Calculated properties

* silicon (space group No. 227), positive (interstitial-type) Frank partial with an Be interstitial, Burgers vector 1/3⟨111⟩, line along ⟨110⟩, fault plane (111), core structure: 5/7 ring, with every atom fourfold, one defect per 15.4 Å of line: dielectric-dependent r2SCAN hybrid on r2SCAN geometries (remark: the same calculation in r2SCAN missed its lab check) binding energy to the dislocation (positive if they attract, Fermi level at mid-gap, charge 0 at the core and +1 in the bulk) 1.24 eV
* In-Zn-O in the amorphous phase (In:Zn at. ratio 5:1), O atom (bonded to 4 In; 2.74 Å from the defect) at interstitial H (charge +1; as a hydroxyl; nearest metals Zn at 2.5 Å, Zn at 2.5 Å, In at 2.7 Å, In at 2.7 Å and In at 2.8 Å): HSE06 on r2SCAN geometries (remark: such values missed their lab check; a learned potential made the glass) quadrupole coupling C_Q of ¹⁷O -1.28 MHz
* splitting of surface-bound SiH2Br2 into surface-bound SiH2Br and one bromine adatom on the silicon/titanium-terminated (131) face of C54 TiSi2 (a-axis shortest, c-axis longest): optB88-vdW//rev-vdW-DF2 (remark: the same calculation in rev-vdW-DF2 missed its lab check; it probably has a faster way to split) energy of the transition state relative to the gas-phase reactant -1.88 eV
* clean Ge(100)-p(2×2) with buckled dimers, C atom (bonded to 3 H and N; one of 3 alike) of intact adsorbed NMe3, adsorbate coverage of 0.78 per nm²: r2SCAN+rVV10 bond length C-H 1.09 Å, bond length C-N 1.48 Å, height above the adsorbate-free surface's top heavy atom 2.2 Å
* β-gallia, C incorporated on the O sublattice, threefold O site bonded to two tetrahedral Ga, defect charge -1, 1 unpaired electron, 1×10²⁰ cm⁻³ defects, no phonon scattering by free carriers: HSE06 (partly with r2SCAN force constants) + T-matrix and Boltzmann transport (remark: the same calculation in r2SCAN missed its lab check on dopants that give free carriers; the defect's scattering is probably a little low; leaves out scattering by the defect's spin or reorientation) mean phonon-defect scattering rate from the force-constant change alone (1.5 THz) 0.41 ns⁻¹, mean phonon-defect scattering rate from the force-constant change alone (2 THz) 2.0 ns⁻¹, mean phonon-defect scattering rate from the force-constant change alone (3 THz) 19 ns⁻¹, mean phonon-defect scattering rate from the force-constant change alone (4 THz) 45 ns⁻¹, mean phonon-defect scattering rate from the force-constant change alone (6 THz) 41 ns⁻¹
* the reaction CoH(PF3)4* → Co(PF3)4* + H* on Si-terminated CoSi2(111) precovered with 16.1 Si per nm², 1.49 nm² cell: harmonic transition-state theory on rev-vdW-DF2 (remark: this method missed its lab check on clean surfaces' barriers; no saddle, and the path may rise further; may be too fast, as any rise to the separated fragments isn't counted) log10 of the forward rate constant in s⁻¹ (200 °C) 11.1, log10 of the forward rate constant in s⁻¹ (300 °C) 11.5, log10 of the forward rate constant in s⁻¹ (400 °C) 11.7, log10 of the reaction probability per collision from the gas (300 °C) -1.9
* Ru(0001) with a quarter monolayer of atomic oxygen adsorbed at hcp hollows in a (2×2) arrangement, surface Ru atom (bonded to 9 Ru, and to F of the adsorbate; 1.2 Å below the adsorbate-free surface's top heavy atom) beside intact adsorbed CH2F2, adsorbate coverage of 0.99 per nm²: PBEsol ΔSCF on r2SCAN+rVV10 geometries (remark: its lab check passed, but had no case like this) core-level Ru 3d5/2 binding energy (from the Fermi level, calibrated to one measured line) 279.64 eV, core-level Ru 3d5/2 binding-energy shift (relative to the substrate's own line) -0.35 eV
* SnS-type SnSiSSe monolayer in which Si and S sit on the upper side and Sn and Se on the lower side, in a form that is relaxed from a start with the two planes slid opposite ways, and the metals close together between the chalcogens, on the polar form's lattice: DFT-PBEsol (remark: not checked against measurements; the gap closes away from the polar form, so it's sensitive to the k-mesh) energy relative to the polar form -411.30 meV per 4-atom cell